First-principles data

* In<sub>2</sub>K<sub>3</sub>Sb<sub>3</sub> (space group Cmcm, orthorhombic): r²SCAN+rVV10 average Bader volume of K 23.2 Å3, average Bader volume of In 28.2 Å3, average Bader volume of Sb 48.5 Å3
* EuLa<sub>2</sub>Pb<sub>3</sub>Pt<sub>2</sub>Rh (space group Amm2, #38): r²SCAN N(E<sub>F</sub>) 0.66 per eV per atom